{"compound": "orthorhombic Ge3MgO6Sn2", "space_group": "Pmm2, No. 25", "method": "r²SCAN", "remark": "doubtful: it includes the strain energy of another functional's geometry", "energy of mixing from MgSn5O6 and MgGe5O6 in the Pmm2 structure [meV/atom]": 26.00}
{"compound": "orthorhombic Ge4MgO6Sn", "space_group": "Pmm2, No. 25", "method": "r²SCAN+rVV10", "remark": "doubtful: the cell and its end members may not have kept one structure", "energy of mixing from MgSn5O6 and MgGe5O6 in the Pmm2 structure [meV/atom]": -0.763}